Computed values

Ba2Sr2Bi2S (space group I4/mmm) by r2SCAN meta-GGA (remark: doubtful: the cell and its end members may not have kept one structure) → energy of mixing from Sr4Bi2S and Ba4Bi2S in the I4/mmm structure -79.94 meV/atom